monoclinic HfO2 (space group P21/c), Mo on Hf's site, net spin 0 μB at charge +2 and 1 μB at charge +1 by HSE06 + one-dimensional multiphonon theory (remark: the host also self-traps holes; other routes probably dominate; depends on where the coupling is taken; such values missed their lab check badly, and real capture can be far faster) => direct multiphonon capture cross-section at 300 K (hole capture at charge +1) 6.2e-23 cm², direct multiphonon capture cross-section at 150 K (hole capture at charge +1) 3.2e-24 cm², direct multiphonon capture cross-section at 450 K (hole capture at charge +1) 4.5e-22 cm², direct multiphonon capture coefficient at 300 K (hole capture at charge +1) 4.1e-16 cm³/s, activation energy of the capture cross-section near 300 K (hole capture at charge +1) 0.12 eV